First-principles data

Crystal; Case; Method; Remark; per-cell infrared absorption intensity for light polarized normal to the surface [km/mol]
(2×1) Si(001) with H termination everywhere else; band of the wag of SiH2 bonded to Cl and Sn (one mode per cell) at the reacting site after the step SiH2Cl2(g) → SiH2Cl* + Cl* (at the two atoms of one dimer (bare Si and bare Sn)), 2.4 nm² cell; r2SCAN+rVV10; "not checked against measurements; this method's intensities are noisy on Si and Ge, and weak ones by twofold or more; the product may have lower forms"; 130